Calculated properties

formula; space group; case; theory; result
β-Ga2O3; C2/m; Li on Ga's site next to Zr on Ga's site, charge 0, spin 1/2, on the Ga site with 4 O at a mean 1.84 Å and the Ga site with 6 O at a mean 2.00 Å, about C1 symmetry, nucleus: Li with 4 O at 1.86 to 1.94 Å, part of the defect, 1.94 Å from the atom with the most spin; DFT-HSE06; "⁷Li Fermi contact coupling A_iso -2.94 MHz; axial component b of the ⁷Li hyperfine tensor (A∥ = A_iso + 2b) 2.86 MHz; ⁷Li quadrupolar coupling constant CQ -0.16 MHz; atomic spin population (Voronoi partitioning) -0.003 electrons; p-orbital spin population in the atom's PAW sphere -0.001 electrons"
wurtzite GaN; P63mc; Li on Ga's site next to O on N's site, charge +1, spin 1, about C1 symmetry, nucleus: Li with 1 O at 1.91 Å and 3 N at 1.94 to 2.31 Å, part of the defect, 2.23 Å from the atom with the most spin; DFT-HSE06; "⁷Li Fermi contact coupling A_iso -2.17 MHz; axial component b of the ⁷Li hyperfine tensor (A∥ = A_iso + 2b) -1.52 MHz; ⁷Li quadrupolar coupling constant CQ 0.32 MHz; asymmetry of the EFG tensor 0.52; atomic spin population (Voronoi partitioning) 0.067 electrons; p-orbital spin population in the atom's PAW sphere 0.007 electrons"